{"formula": "SnO", "sg": "Pmn21, #31", "xc": "DFT-r2SCAN", "remark": "doubtful: it includes the strain energy of another functional's geometry", "relative total energy (Cmce phase taken as zero) [meV per atom]": -67.40}